r²SCAN on HSE06 geometries predicts that substitutional rhodium on the aluminum site in alpha-Al2O3 [R-3c] (charge +2, spin 1, about C1 symmetry, nucleus: O with 3 Al at 1.91 to 2.08 Å and 1 Rh at 1.94 Å, 1.94 Å from the atom with the most spin) (remark: in a test radical the isotropic part was over 25% off the all-electron value) has an isotropic ¹⁷O hyperfine coupling a of -4.68 MHz and an axial ¹⁷O hyperfine coupling b (A∥ = a + 2b) of -4.22 MHz.
PBEsol on HSE06 geometries gives substitutional tin on the hafnium site complexed with substitutional carbon on the oxygen site in m-HfO2 (charge +1, spin 1/2, on the O site with 3 Hf at a mean 2.08 Å, about C1 symmetry, nucleus: O with 2 Hf at 1.99 to 2.10 Å and 1 Sn at 2.06 Å, 2.8 Å from the atom with the most spin) (remark: this charge is never the stable one) an isotropic ¹⁷O hyperfine coupling a of -6.05 MHz, an axial ¹⁷O hyperfine coupling b (A∥ = a + 2b) of -3.83 MHz, a quadrupole coupling eQVzz/h of ¹⁷O of -1.49 MHz and a net spin on the atom (in its Voronoi cell) of 0.023 electrons.